Simulation summary

When lithium molybdenum oxide (Li4MoO5) (P-1) is calculated with r²SCAN, the root-mean-square displacement of oxygen atoms along a at 298 K is 0.078 angstrom, the rms displacement u_rms of O along [010] at T = 298 K is 0.084 angstrom and the 298 K rms displacement ⟨u_c²⟩^(1/2) of oxygen atoms is 0.079 angstrom.
We ran r²SCAN on SnTiCa2Si2O10 (P-1) and found that its root-mean-square displacement of tin atoms along a at 298 K is 0.063 angstrom, its rms displacement u_rms of Sn along [010] at T = 298 K is 0.060 angstrom, its 298 K rms displacement ⟨u_c²⟩^(1/2) of tin atoms is 0.056 angstrom, its root-mean-square displacement of silicon atoms along a at 298 K is 0.060 angstrom, its rms displacement u_rms of Si along [010] at T = 298 K is 0.057 angstrom and its 298 K rms displacement ⟨u_c²⟩^(1/2) of silicon atoms is 0.067 angstrom.